Computed values

We ran r2SCAN+rVV10 on the reaction O-SiH(NMe2)2* + H2O → O-Si(NMe2)2(OH)* + H2 (co-reactant's ligand exchange; following O-H* + SiH(NMe2)3 → O-SiH(NMe2)2* + HNMe2; the grafted Si is bonded to one O of the surface) on (101)-oriented alpha-cristobalite SiO2 with a silanol number of 4.9 OH/nm2 (all single silanols) (1.63 nm² cell) and found that its lower limit on ν_i of the TS imaginary mode is 849 cm-1.
We ran r2SCAN+rVV10 on the reaction Si3H8(g) → Si2H5* + SiH3* (dissociative adsorption; Si2H5 goes to the Si adatom and SiH3 to the Si rest atom) at an adatom and the nearest rest atom (bare Si and bare Si) on clean Si(111) (2×2) reconstructed with adatoms (1.54 nm² cell) (remark: so low a frequency is only rough) and found that its lower limit on ν_i of the TS imaginary mode is 89 cm-1.
We ran r2SCAN+rVV10 on the etch step (*Ge)2(*GeH)Ge(SH) + HBr(g) → (*Ge)2(*GeH)GeBr + H2S(g) (HBr replacing SH) on (2×1)-reconstructed Ge(100) surface with one SH/H pair on every dimer and all SH on the same side of the row (at the Ge that starts bonded to S at 2.27, Ge at 2.45, Ge at 2.46 and Ge at 2.51 Å, whose 2.27 Å bond breaks, 1.28 nm² cell) (remark: so low a frequency is only rough) and found that its lower limit on the imaginary-mode frequency ν_i at the saddle point is 53 cm-1.